First-principles data

ZrSiO4 in I41/amd, Al on Si's site next to interstitial H, charge -1, spin 1/2, about C1 symmetry, nucleus: O with 1 Si at 1.60 Å and 2 Zr at 2.19 to 2.20 Å, 2.19 Å from the atom with the most spin; r²SCAN on HSE06 geometries (remark: this charge is never the stable one; the sign means little, as η is near 1); ¹⁷O quadrupole coupling constant: -2.49 MHz
monoclinic gallium sesquioxide, Al–Fe complex (Al_Ga–Fe_Ga), charge +1, spin 2, on the Ga site with 6 O at a mean 2.00 Å and the Ga site with 6 O at a mean 2.00 Å, about C1 symmetry, nucleus: O with 2 Ga at 1.87 to 1.99 Å, 1 Al at 1.97 Å and 1 Fe at 2.18 Å, 2.18 Å from the atom with the most spin; r²SCAN on HSE06 geometries (remark: the ground state is unsure); ¹⁷O quadrupole coupling constant: -2.37 MHz; spin-up minus spin-down electron count in the atom's Voronoi cell: 0.094 electrons